## amorphous SiO2 with 4.1 F per nm², reaction Ru(tmm)(CO)3 → Ru(tmm)(CO)2* + CO (Ru(tmm)(CO)3 = tricarbonyl(trimethylenemethane)ruthenium), 1.45 nm² cell
r²SCAN+rVV10 results
remark: this method missed its lab check on barriers; a lower path may exist; one patch of a glass that a learned potential made; the slab has a lower form
transition-state energy relative to the adsorbed state: 2.12 eV
TS energy relative to separated reactants: 1.41 eV

## Si(100)-(2×1), with one H on each dimer atom, etch step H2O2(g) → H2O (near the surface, with no covalent bond to it) + O (on the site's own Si and its neighbour Si), with the surface's Si-Si (the named bond) parted (the first reaction of H2O2 near the Si-Si dimer bond of (*O)(*Si)(*SiH)SiH; O inserted in one of its back bonds), 1.18 nm² cell
rev-vdW-DF2//r²SCAN+rVV10 results
remark: r2SCAN+rVV10 missed its lab check on barriers; another bond may react more easily
intrinsic barrier from the adsorbed state: 0.37 eV
TS energy relative to separated reactants: 0.07 eV
reverse activation energy: 5.54 eV
overall energy barrier (largest energy rise from any state to any later state): 0.37 eV

## H-terminated Si(001)-(2×1) except at the reaction site, reaction SiH2Cl2(g) → SiH2Cl* + Cl* (dissociative adsorption; SiH2Cl goes to the Ge atom and Cl to the Si atom) at the two atoms of one dimer (bare Si and bare Ge), 2.36 nm² simulation cell
ωB97M-V//r²SCAN+rVV10 results
remark: r2SCAN+rVV10 missed its lab check on barriers
forward reaction barrier from the adsorbed state: 0.21 eV
transition state energy with respect to the isolated reactants: -0.36 eV
reverse activation energy: 1.86 eV
overall activation energy, largest rise from any state to a later one: 0.21 eV

## (0001) surface of β-Si$_{3}$N$_{4}$ with 6.0 OH and 6.0 NH groups per square nanometre, reaction O-H* + Mo(cht)(CO)3 → O-Mo(CO)3(cht·H)* (Mo(cht)(CO)3 = tricarbonyl(cycloheptatriene)molybdenum), 1.50 nm² periodic slab model
ωB97M-V//r²SCAN+rVV10 results
remark: r2SCAN+rVV10 missed its lab check on barriers; the slab has a lower form
transition-state energy relative to the adsorbed state: 1.51 eV
TS energy relative to separated reactants: 0.64 eV